Computed values

With LAK on r²SCAN geometries, we obtain for an O atom (bonded to 1 In, 1 Ga and 1 Zn; 2.81 Å from the defect) at an O vacancy holding one H (charge -1; as H on metal; the missing O was bonded to 2 In and 1 Ga; nearest metals Ga at 1.7 Å, In at 2.6 Å, Ga at 3.2 Å, Zn at 3.3 Å and In at 3.5 Å) in underdense amorphous InGaZnO4 of density 4.75 g/cm³ (remark: such values missed their lab check; a learned potential made the glass; it may ionize in a larger cell; metals trap two of the electrons, and in HSE06 such forms are almost never as stable as charge +1) a ¹⁷O C_Q of 4.97 MHz.